Simulation summary

1. BeCuSi in F-43m, cubic: a learned potential, on a structure that the potential relaxed and DFT didn't volume by a learned potential, on a structure that it relaxed and DFT didn't 12.11 Å³ per atom, formation energy by a learned potential, on a structure that it relaxed and DFT didn't 0.156 eV per atom, energy above rivals by a learned potential, on a structure that it relaxed and DFT didn't 222 meV per atom
2. Ba3FN4Re in I4/mcm, tetragonal: a learned potential, on a structure that the potential relaxed and DFT didn't volume by a learned potential, on a structure that it relaxed and DFT didn't 17.89 Å³ per atom, formation energy by a learned potential, on a structure that it relaxed and DFT didn't -1.433 eV per atom, energy above rivals by a learned potential, on a structure that it relaxed and DFT didn't -135 meV per atom
3. LiN3NbZr in Imm2, orthorhombic: a learned potential, on a structure that the potential relaxed and DFT didn't volume by a learned potential, on a structure that it relaxed and DFT didn't 10.65 Å³ per atom, formation energy by a learned potential, on a structure that it relaxed and DFT didn't -1.357 eV per atom, energy above rivals by a learned potential, on a structure that it relaxed and DFT didn't 28 meV per atom
4. CsLi3Bi2 in P63/mmc: a learned potential, on a structure that the potential relaxed and DFT didn't volume by a learned potential, on a structure that it relaxed and DFT didn't 29.54 Å³ per atom, formation energy by a learned potential, on a structure that it relaxed and DFT didn't -0.492 eV per atom, energy above rivals by a learned potential, on a structure that it relaxed and DFT didn't 90 meV per atom
5. CuHfTi in Imma, orthorhombic: a learned potential, on a structure that the potential relaxed and DFT didn't volume by a learned potential, on a structure that it relaxed and DFT didn't 16.96 Å³ per atom, formation energy by a learned potential, on a structure that it relaxed and DFT didn't 0.016 eV per atom, energy above rivals by a learned potential, on a structure that it relaxed and DFT didn't 130 meV per atom
6. Cu27Li14Sb5 in P-3, trigonal: a learned potential, on a structure that the potential relaxed and DFT didn't volume by a learned potential, on a structure that it relaxed and DFT didn't 13.70 Å³ per atom, formation energy by a learned potential, on a structure that it relaxed and DFT didn't -0.252 eV per atom, energy above rivals by a learned potential, on a structure that it relaxed and DFT didn't 49 meV per atom
7. KLuO8Pb2Si2 in C2/c, monoclinic: a learned potential, on a structure that the potential relaxed and DFT didn't volume by a learned potential, on a structure that it relaxed and DFT didn't 14.07 Å³ per atom, formation energy by a learned potential, on a structure that it relaxed and DFT didn't -2.669 eV per atom, energy above rivals by a learned potential, on a structure that it relaxed and DFT didn't 29 meV per atom
8. Li5BeTlB3 in Pmm2: a learned potential, on a structure that the potential relaxed and DFT didn't volume by a learned potential, on a structure that it relaxed and DFT didn't 13.36 Å³ per atom, formation energy by a learned potential, on a structure that it relaxed and DFT didn't -0.019 eV per atom, energy above rivals by a learned potential, on a structure that it relaxed and DFT didn't 206 meV per atom
9. MoZr2 in Cmcm, orthorhombic: a learned potential, on a structure that the potential relaxed and DFT didn't volume by a learned potential, on a structure that it relaxed and DFT didn't 19.97 Å³ per atom, formation energy by a learned potential, on a structure that it relaxed and DFT didn't 0.044 eV per atom, energy above rivals by a learned potential, on a structure that it relaxed and DFT didn't 104 meV per atom
10. CO5Pb3 in Pnma, orthorhombic: a learned potential, on a structure that the potential relaxed and DFT didn't volume by a learned potential, on a structure that it relaxed and DFT didn't 15.90 Å³ per atom, formation energy by a learned potential, on a structure that it relaxed and DFT didn't -1.315 eV per atom, energy above rivals by a learned potential, on a structure that it relaxed and DFT didn't 21 meV per atom
11. Se2SnTe2Y in P4/nmm, tetragonal: a learned potential, on a structure that the potential relaxed and DFT didn't volume by a learned potential, on a structure that it relaxed and DFT didn't 26.60 Å³ per atom, formation energy by a learned potential, on a structure that it relaxed and DFT didn't -0.999 eV per atom, energy above rivals by a learned potential, on a structure that it relaxed and DFT didn't 52 meV per atom
12. SrIr2BP in P4/nmm: a learned potential, on a structure that the potential relaxed and DFT didn't volume by a learned potential, on a structure that it relaxed and DFT didn't 16.76 Å³ per atom, formation energy by a learned potential, on a structure that it relaxed and DFT didn't -0.689 eV per atom, energy above rivals by a learned potential, on a structure that it relaxed and DFT didn't 62 meV per atom
13. BiLaO2Sc in C2/m, monoclinic: a learned potential, on a structure that the potential relaxed and DFT didn't volume by a learned potential, on a structure that it relaxed and DFT didn't 19.88 Å³ per atom, formation energy by a learned potential, on a structure that it relaxed and DFT didn't -2.850 eV per atom, energy above rivals by a learned potential, on a structure that it relaxed and DFT didn't 126 meV per atom
14. CsPt2P2 in I4/mmm: a learned potential, on a structure that the potential relaxed and DFT didn't volume by a learned potential, on a structure that it relaxed and DFT didn't 23.32 Å³ per atom, formation energy by a learned potential, on a structure that it relaxed and DFT didn't -0.427 eV per atom, energy above rivals by a learned potential, on a structure that it relaxed and DFT didn't 160 meV per atom
15. Be4CSi3Zr4 in P-6m2, hexagonal: a learned potential, on a structure that the potential relaxed and DFT didn't volume by a learned potential, on a structure that it relaxed and DFT didn't 13.32 Å³ per atom, formation energy by a learned potential, on a structure that it relaxed and DFT didn't -0.674 eV per atom, energy above rivals by a learned potential, on a structure that it relaxed and DFT didn't 82 meV per atom
16. ordered Mg0.5Hg0.5Pt in P4/mmm, tetragonal: a learned potential, on a structure that the potential relaxed and DFT didn't volume by a learned potential, on a structure that it relaxed and DFT didn't 16.02 Å³ per atom, formation energy by a learned potential, on a structure that it relaxed and DFT didn't -0.515 eV per atom, energy above rivals by a learned potential, on a structure that it relaxed and DFT didn't 1 meV per atom